Calculated properties

Within GGA-PBEsol, Sc2C3N6 (C2/m) is found to have a calculated band gap of 1.70 eV.
The point defect Co_Fe (next to 8 Fe) in D03 Fe3Ga (site fraction 1/24) was studied in r2SCAN+rVV10, where its substitution energy equals -0.10 eV.
The (11-20) surface of CaNbO3 (R3c) (8.3 Å film) was studied in BEEF-vdW, where its density of states within about 0.2 eV of the Fermi level equals 0.396 states/eV per atom.
The (101) surface of cadmium oxide (CdO) (I4/m, no. 87) (10.4 Å slab) was studied in LDA (remark: doubtful: it includes the strain energy of another functional's geometry), where its surface energy equals 0.59 J/m2. Experimentally, CdO (Fm-3m) has a mean surface energy of 0.5 J/m² (rough surface enthalpy from heat of dissolution of powder, heat of solution calorimetry).